DFT (r2SCAN) gives In8TlAu3 (space group No. 221) a magnetic moment per atom of 0.00 μB/atom.